Compound	Symmetry	Method	Result
LiTlF4	I41/a	r2SCAN meta-GGA	elastic constant C$_{16}$ 9.5 GPa
Ge$_2$Mg$_3$PdSc$_3$	P$\bar{6}$2m	r2SCAN meta-GGA	average interband dielectric loss factor ε″ over the 800–2500 nm band 28